Calculated properties

Task: estimate the PBEsol+SOC result for hexagonal LaCo (space group P63/mmc) (+1% (0001) biaxial strain) (remark: doubtful).
Answer: magnetic moment per atom 0.26 μB per atom

Q: What does PBE0 give for orthorhombic Na3PuO4 (space group Fmmm) (+3.6% biaxial strain in (001), no Poisson relaxation)?
A: The magnetic moment per atom is 0.38 μB per atom.

Q: What does HSE give for triclinic ordered Sr0.5Ca0.5Ti2O5 (space group P1) (-3% biaxial strain in (100), no Poisson relaxation)?
A: The calculated Eg (direct) is 4.635 eV, the strain-induced change in total energy is 20.13 meV/atom and the average of the two in-plane principal stresses (tension taken as positive) is -8.243 GPa.

Q: What does MACE-MPA-0 (machine-learned potential) give for monoclinic Mg2MnCdSeTe3 (space group Pm) (remark: not the ground state; without LO-TO splitting)?
A: The highest-frequency Γ mode without LO–TO splitting is 245 1/cm.

Q: What does r²SCANh give for monoclinic AgZnGaS3 (space group Cm) (+2% (001) biaxial strain)?
A: The calculated Eg (direct) is 1.812 eV.

Q: What does GGA-PBEsol give for orthorhombic PbSi5 (space group Fmm2) (under 0.5 GPa)?
A: The calculated E_gap is 0.00 eV.

Q: What does HSE give for tetragonal ZrNiZnSi2 (space group I-4m2)?
A: The stiffness matrix element C33 is 256.0 GPa, the stiffness matrix element C44 is 78.93 GPa, the Poisson's ratio from the Hill-averaged bulk and shear moduli is 0.293, the polycrystalline longitudinal elastic wave velocity vl is 6.336 km s⁻¹, the transverse wave speed cT in a polycrystalline solid is 3.429 km s⁻¹ and the elastic Debye temperature θD is 468.9 K.

Task: estimate the AM05 result for BaSbAsO6 (space group P-31m).
Answer: CBM effective mass 0.58 m0

Q: What does MEAM (force field) give for monoclinic TiNiAl6 (space group C2) (uniaxial strain ∥ [100]: -2.4%)?
A: The strain-induced change in total energy is 2.815 meV/atom and the uniaxial stress (+ tensile, − compressive) is -2.443 GPa.

Q: What does LDA give for pyrite-type SnO2 (space group Pa-3) (remark: doubtful: it includes the strain energy of another functional's geometry)?
A: The ΔHf is -1.91 eV atom⁻¹.
As measured, SnO2 (P42/mnm) has a formation enthalpy of -138.1 kcal/mol, or -1.996 eV/atom (291 K).

Q: What does r²SCAN give for tetragonal WB (space group I41/amd) (fixed MnB cell)?
A: The DOS within ~0.2 eV of EF is 0.218 states/eV per atom, the G_VRH is 407.8 GPa, the Young's modulus (Voigt–Reuss–Hill average) is 1043 GPa, the stiffness matrix element C11 is 1119 GPa, the stiffness matrix element C12 is 593.0 GPa and the stiffness matrix element C13 is 559.5 GPa.
As measured, unstrained WB (β, orthorhombic Bf CrB-type, Cmcm) has a Young's modulus of 608 GPa.

Task: estimate the PET-MAD-S 1.6 (machine-learned potential) result for trigonal Ga2AlBP3Sb (space group P3m1) (-0.75% (0001) biaxial strain).
Answer: strain-induced change in total energy 1.077 meV/atom and average of the two in-plane principal stresses (tension taken as positive) -1.168 GPa

Task: estimate the r²SCAN result for hexagonal Sc3YN2 (space group P63/mmc).
Answer: DOS within ~0.4 eV of EF 0.725 states/eV per atom

Task: estimate the r²SCAN result for VFe5S8 (space group Pm) (-2.4% biaxial strain in the (001) plane).
Answer: DOS within ~0.4 eV of EF 0.626 states/eV per atom, strain-induced change in total energy 10.00 meV/atom and average of the two in-plane principal stresses (tension taken as positive) -4.311 GPa

Q: What does r²SCAN+D3(BJ) give for orthorhombic SiI3F (space group Pnma) (under 4.5 GPa) (remark: doubtful)?
A: The orientationally averaged effective hole mass (harmonic average) is 0.841 m0.

Q: What does BEEF-vdW give for orthorhombic Y4PtAl3 (space group Pmm2)?
A: The ΔHf is -0.63 eV atom⁻¹.

Task: estimate the DD-RSH-CAM result for rhombohedral K2CdSnCl6 (space group R3) (fixed K2CdSnBr6 cell).
Answer: calculated E_gap 4.65 eV

Task: estimate the GGA-PBEsol result for orthorhombic FePbGe (space group Ima2) (fixed FeSnPb cell).
Answer: calculated E_gap 0.00 eV

Q: What does HSE give for triclinic C14H12CoN2O10 (space group P-1) (under 8 GPa)?
A: The magnetic moment per atom is 0.03 μB per atom.

Q: What does N12 give for triclinic Zn3P2O8 (space group P-1) (uniaxial strain ∥ [010]: -0.75%)?
A: The orientationally averaged effective hole mass (harmonic average) is 2.094 m0.

Q: What does PET-OMat-S (machine-learned potential) give for MnPtBi2O8 (space group Cmmm)?
A: The volume is 13.1 Å³ per atom.

Q: What does SOGGA give for trigonal Na2TeF6 (space group P312)?
A: The median energy of optical transitions is 7.795 eV.

Q: What does r²SCAN give for In2O3 (space group Cmc21) (-3% biaxial strain in the (001) plane)?
A: The CBM effective mass is 0.30 m0.
Experiment gives unstrained In2O3 (Ia-3) an electron mass of 0.3 m_e (density-of-states).

Task: estimate the mBEEF result for Li2PbGeSe4 (space group I-42m) (remark: doubtful: it relaxed to a cell whose proportions differ from the given one's by over 8%).
Answer: ΔHf -0.79 eV atom⁻¹

Task: estimate the MACE-MPA-0 (machine-learned potential) result for trigonal Hf2Zr3N4 (space group P-3m1) (under 12 GPa).
Answer: volume 12.6 Å³ per atom

Task: estimate the GGA-PBEsol result for tetragonal Pb2MgSi2O7 (space group P-421m).
Answer: CBM effective mass 0.38 m0

Task: estimate the LDA result for triclinic C6F8O4 (space group P-1) (remark: doubtful).
Answer: CBM effective mass 5.09 m0

Q: What does MACE-MPA-0 (machine-learned potential) give for monoclinic Y3Co2Pb3 (space group C2/m)?
A: The ΔHf is -0.28 eV atom⁻¹.

Q: What does r²SCAN give for cubic Cs2CoF6 (space group Fm-3m)?
A: The lattice parameter along the a axis is 8.907 Å, the mass density is 4.123 g/cc and the average nearest-neighbor distance is 2.147 Å.
Measurements on Cs2CoF6 (Fm-3m) find a = 8.91 Å (K2PtCl6 type).

Q: What does r²SCAN give for orthorhombic ordered CuIn0.25Ga0.25Al0.5S2 (space group Amm2)?
A: The largest In–ligand distance in the first coordination shell is 2.467 Å.

Task: estimate the r²SCAN result for α-cristobalite GeO2 (space group P41212) (under +3.6% shear between [100] and [001]).
Answer: orientationally averaged effective hole mass (harmonic average) 2.644 m0, strain-induced change in total energy 2.726 meV/atom and shearing stress 1.651 GPa

Task: estimate the GLLB-SC result for monoclinic HfAl2F8 (space group C2/m) (-2% (010) biaxial strain) (remark: doubtful).
Answer: CBM effective mass 6.43 m0